Simulation summary

Compound & Case & Functional & Remark & ΔE$_{seg}$(6→1, 3-fold site), negative = favourable [eV] & E$_{seg}$(6→3), negative = favourable [eV] \\
\hline
2×2 adatom structure of clean Ge(111) & neutral Se atom on Ge's site, 1.66 nm² supercell & r2SCAN+rVV10 & this method missed its lab check & -2.05 & -1.01 \\